Calculated properties

1. interstitial H near the interface of ZrO2/SiO2 on Si(001), 1.0 Å into the Si from interface 1, the upper (001) face of Si against SiO2, bonded to 2 Si at charge +1, bonded to 1 Zr at charge -1: DFT-HSE06 (remark: one site in one model; one charge is only metastable; a lower state of another sort isn't counted; its depth differs with its charge; this method missed its lab check; includes rebonding) mass-weighted displacement ΔQ between the charge states (0/-1) 10.5 amu^½ Å
2. diamond cubic Si [#227], Au–Te defect pair (Au$_\text{Si}$–Te$_\text{Si}$), total magnetization (μB): 1 for q = 0, 0 for q = -1: DD-r2SCAN mass-weighted displacement ΔQ between the charge states (0/-1) 2.27 amu^½ Å, largest displacement of an atom between the charge states (0/-1) 0.11 Å
3. monoclinic HfO2 [P21/c], Re on Hf's site, net spin 1 μB at charge -2 and 0 μB at charge -3, in a metastable form at charge -2: HISS (remark: one charge is never the lowest (negative U)) mass-weighted displacement ΔQ between the charge states (-2/-3) 2.69 amu^½ Å, largest displacement of an atom between the charge states (-2/-3) 0.17 Å
4. interstitial H near the SiO$_2$/Si(110) interface, z = 5.2 Å into a-SiO$_2$ (z = 0 at interface 2), nearest bonded atoms 1 O at q = +1 and 1 Si at q = -1: DFT-HSE06 (remark: one site in one model; one charge is only metastable; a lower state of another sort isn't counted; this method missed its lab check; includes rebonding) mass-weighted displacement ΔQ between the charge states (+1/0) 3.8 amu^½ Å